| crystal | symmetry | functional | result |
|---|---|---|---|
| LiMn2O4 | I41/amd | r2SCAN | lattice mismatch strain on Fe(001) (best symmetry-preserving match) 2.8 %; minimum coincidence cell area A_min on Fe(001) (misfit ≤ 2%) 140 Å²; lattice mismatch strain with Fe(001) for the best simple match that retains symmetry 2.8 %; in-plane strain for the best simple epitaxial match to the iron (001) substrate 2.8 % |
| barium magnesium orthosilicate | I-4 | r2SCAN | ΔEf -3.10 eV/atom |
| AsCrNdO | P4/nmm | r2SCAN | mass density 6.58 g/cm^3; energy above the lowest-energy combination of other phases 13 meV/atom; DOS at EF 0.46 per eV per atom |
| KCuCoS2 | I-4m2 | r2SCAN | ΔEf -0.75 eV/atom |